Computed values

Co2Pt2SiGe [Pm] | r²SCAN | N(E) within ~0.4 eV of E_F: 0.411 states/eV per atom | degree of spin polarisation around E_F: -20.73 % | largest local magnetic moment (spin contribution): 1.598 μB
PtFe2 [P-3m1] | LAK (remark: doubtful: it includes the strain energy of another functional's geometry) | E_form: -0.07 eV/atom